- MgGeTe2 (space group R-3m): GGA-PBEsol (remark: without LO-TO splitting) highest-frequency Γ mode without LO–TO splitting 211 1/cm